r²SCAN+D3(BJ)-ATM run on (100) K5Ba2Sb3 surface in I4/mmm, d_slab = 11.6 Å finished: CBM depth below vacuum = 1.96 eV
DFT (r2SCAN) run on δ-CsPbI3 in Pnma, (010) surface, 7.1 Å film finished: CBM depth below vacuum = 3.25 eV
PBEsol+D3(BJ) run on Bi2InSbTe6 in Pm, nanosheet, 2 layers thick (remark: doubtful) finished: CBM depth below vacuum = 5.05 eV
HSEsol run on diantimony trisulfide, nanosheet, at an in-plane biaxial strain of -0.5% finished: CBM depth below vacuum = 4.97 eV